Calculated properties

[TM] PdSnSe3, P-for-Se substitution (next to 3 Pd) in a sheet, 1 of 12 replaced (remark: doubtful: the average over energy may be far from the value at the Fermi level itself, and can even change the other way): density of states within about 0.4 eV of the Fermi level = 0.358 states/eV per atom
[DFT-PBEsol] Zr3ZnO (space group Cmcm, No. 63): density of states within about 0.4 eV of the Fermi level = 0.698 states/eV per atom, shear modulus (Hill average) = 76.21 GPa, Young's modulus (Hill average) = 194.5 GPa, Poisson's ratio (Hill average) = 0.276, longitudinal speed of sound in a polycrystal = 5.864 km/s, transverse speed of sound in a polycrystal = 3.263 km/s
[DFT (r2SCAN)] Mo4C3Si (space group Pmm2, No. 25), B-for-C substitution (site 2 of 3), 8.33% B-doped: density of states within about 0.4 eV of the Fermi level = 0.384 states/eV per atom
[r2SCAN+SOC] TaMo (space group I4/mmm, No. 139), Ti-for-Ta substitution (8-fold site), 1 of 16 replaced: density of states within about 0.4 eV of the Fermi level = 0.692 states/eV per atom
[DFT-PBEsol] La3Sb2S (space group P-3m1, No. 164): density of states within about 0.4 eV of the Fermi level = 0.357 states/eV per atom
[hybrid DFT (HSE06)] HfSnS2Te2 (space group Cm, No. 8), neutral Sn vacancy (next to 2 S and 4 Te), 36-site supercell (remark: doubtful: the average over energy may be far from the value at the Fermi level itself, and can even change the other way): density of states within about 0.4 eV of the Fermi level = 0.126 states/eV per atom
[AM05] D019 MoCo3 (space group P63/mmc), W substituting for Mo, 16.7% W: density of states within about 0.4 eV of the Fermi level = 0.918 states/eV per atom, spin polarisation near the Fermi level = -2.93 %, net spin moment of the cell = 4.05 μB, largest spin moment on one atom = 0.278 μB
[optPBE-vdW] Nb2PtNi (space group P4/mmm, No. 123), Zn-for-Ni substitution, 1 of 8 replaced: density of states within about 0.4 eV of the Fermi level = 0.732 states/eV per atom